First-principles data

DFT (PBEsol) gives Hf2 Mo2 V1 (space group R-3m, No. 166) (uniaxial strain ∥ [11-20]: +1.2%) (remark: without LO-TO splitting) a highest optical phonon frequency at Γ of 218 cm-1.
r2SCAN meta-GGA gives ordered In$_3$Se$_{1.5}$S$_{0.5}$ (space group Pm, No. 6) a theoretical E$_g$ of 0.00 eV.
r2SCAN+D3(BJ) gives W2Se3Te (space group Cm) a theoretical density of 9.257 g/cm³, a mean nearest-neighbor separation of 2.560 Å and a Se–neighbour distance averaged over the 3 closest atoms of 2.534 Å.
vdW-DF-cx gives La1 P2 Pt2 Sr1 (space group P-3m1, No. 164) a lowest zone-centre optic mode frequency (negative when imaginary) of 71.63 cm-1.
MACE-MPA-0 (machine-learned potential) gives Ge1 O8 Sc4 (space group C2/m, No. 12) a K$_0$ of 116 GPa.
evGW0@r2SCAN predicts that B3 BeSe ((111) in-plane biaxial strain of -1.2%) has a theoretical E$_g$ of 4.01 eV. As measured, unstrained BeSe (F-43m) has a band gap of 4.2 eV.
HSEsol gives Cd1 P1 Pt5 (space group P4/mmm, No. 123) (with the lattice vectors of MgPt$_5$P) a theoretical E$_g$ of 0.00 eV.
PBEsol+SOC predicts that S2 V1 (space group R3m, No. 160) has a magnetic moment of 0.24 μB per atom.